Calculated properties

Br₆GeRbSb in #149, (11-20) surface plane, 7.2 Å film | HSE06 | CBM depth below vacuum 3.25 eV
H₄Na₂Pd in #139, (101) surface plane, 12.3 Å film | HSE06 | CBM depth below vacuum 2.10 eV
Fr₃IO in #194, (10-10) surface plane, 14.1 Å film | PBEsol | CBM depth below vacuum 1.93 eV
AsCuSe₂ in #33, (100) surface plane, 7.6 Å film | HISS | CBM depth below vacuum 4.55 eV
InS₃Si in #12, atomically thin sheet, 1 layer | r2SCAN+rVV10 | CBM depth below vacuum 4.31 eV
F₆Ni₂Sr in #162, (11-20) surface plane, 5.2 Å film | PBEsol | CBM depth below vacuum 5.22 eV
RhTeBr in P3m1, sheet, 1 layer | r2SCAN+D3(BJ) (remark: doubtful) | CBM depth below vacuum 3.91 eV
CdPSSe₂, atomically thin sheet | PBEsol | CBM depth below vacuum 4.14 eV